Simulation summary

According to TASK on r2SCAN geometries, hexagonal ZnO (P63mc) with Sn substituting for 6.25% of the Zn atoms (2.6×10²¹ cm⁻³) (periodic charge-neutral doping, pristine r2SCAN lattice constants, SOC not included) (remark: not checked against measurements) has a mean energy of the Sn p level in the conduction band (above the valence band edge) of 5.23 eV, a bottom of the Sn p level in the conduction band (above the valence band edge) of 4.94 eV, a top of the Sn p level in the conduction band (above the valence band edge) of 5.37 eV, a filling of the Sn p level in the conduction band of 0.0 % and a share on Sn of the Sn p level in the conduction band of 38 %.